Formula	Symmetry	Method	Field gradient Vzz (Sc) [×10²¹ V/m²]	Field gradient's asymmetry (Sc)	Quadrupole coupling size (Sc) [MHz]	Highest NQR line (Sc) [MHz]
PrScO3	Pnma	r2SCAN	-0.74	0.87	3.94	0.776